First-principles data

| Compound | Space group | Method | Remark | Result |
|---|---|---|---|---|
| Be2N2Ti | P63/mmc | DFT (r2SCAN) | - | theoretical E_gap 0.8 eV |
| NaO3Pa | R-3 | hybrid DFT (HSE06) | - | theoretical smallest direct band-gap energy Eg,dir 5.42 eV |
| ordered Hg0.25Zn0.75Se | P-43m | r2SCAN+rVV10 | - | K0 64 GPa |
| (001) C4Ta5 surface | I4/mmm | DFT (r2SCAN) | - | workfunction 3.2 eV |
| calcite-type VBO3 | R-3c | r2SCAN+U | - | shear modulus G 96 GPa; Young's modulus of elasticity 250 GPa |
| Br2Ga2GeSe2 | R-3m | r2SCAN+rVV10 | - | E_f -0.6 eV atom⁻¹ |
| (101) Mg15O16Pt surface | P42/mmc | DFT (r2SCAN) | perhaps lowered by a distortion | specific surface energy 0.2 J m⁻² |
| Sb4Te | P3m1 | r2SCAN+rVV10 | - | average volume per atom 31 Å³ per atom |